formula; symmetry; theory; unscreened Drude plasma frequency ħω_p [eV]; minimum principal-axis bare plasma energy ħω_p,min [eV]; lowest-energy plasmon [eV]; solar absorptance of an opaque sample [%]; T_lum (film thickness 10 nm) [%]; energy width ΔE of the hyperbolic window [eV]
YRu2GeSi; I4mm; DFT (r2SCAN); 4.46; 3.96; 18.04; 49; 30; 0.00